Calculated properties

TiMnRh2 in P4/mmm, Ni replacing Mn, 1 out of 8 by PBEsol+DMFT → largest lasting moment of a d shell in the paramagnet 4.055 μB, largest instantaneous moment of a d shell 4.141 μB
CsCl-type TiRu, Gd replacing Ti, 1 out of 16 by PBEsol+DMFT → largest lasting moment of a d shell in the paramagnet 0.052 μB, largest instantaneous moment of a d shell 1.558 μB
Ba3Hf2MnO9 in P-3m1 by PBEsol+DMFT → largest lasting moment of a d shell in the paramagnet 2.978 μB, largest instantaneous moment of a d shell 3.179 μB
(001) VNbO4 surface in P2/c, 10.0-Å-thick slab by PBEsol+DMFT → largest lasting moment of a d shell in the paramagnet 1.944 μB, largest instantaneous moment of a d shell 2.154 μB
Pt7Cu2 in P-31m, Fe replacing Cu, 1 out of 6 by PBEsol+DMFT → largest lasting moment of a d shell in the paramagnet 3.334 μB, largest instantaneous moment of a d shell 3.437 μB
Cr3N in P312 by PBEsol+DMFT → largest lasting moment of a d shell in the paramagnet 0.379 μB, largest instantaneous moment of a d shell 2.063 μB
NiSnF6 in R-3 by PBEsol+DMFT → largest lasting moment of a d shell in the paramagnet 1.928 μB, largest instantaneous moment of a d shell 1.946 μB
W4Mo3C7 in P-6m2 by PBEsol+DMFT → largest lasting moment of a d shell in the paramagnet 0.047 μB, largest instantaneous moment of a d shell 1.704 μB
Co7Ge4 in P-6m2, Pt substituting for Co (site 1 of 4), 1 in 21 by PBEsol+DMFT → largest lasting moment of a d shell in the paramagnet 0.543 μB, largest instantaneous moment of a d shell 1.503 μB
Nb2MoCrN4 in Pm, neutral N vacancy (next to 3 Mo and 3 Nb), 32-atom cell by PBEsol+DMFT → largest lasting moment of a d shell in the paramagnet 2.435 μB, largest instantaneous moment of a d shell 2.805 μB
RhZn2Ga in P63/mmc by PBEsol+DMFT → largest lasting moment of a d shell in the paramagnet 0.039 μB, largest instantaneous moment of a d shell 1.061 μB, mass enhancement of the quasiparticles 1.035
NiAl7 in Fm-3m, Co substituting for Ni, 1 in 4 by PBEsol+DMFT → largest lasting moment of a d shell in the paramagnet 0.177 μB, largest instantaneous moment of a d shell 1.399 μB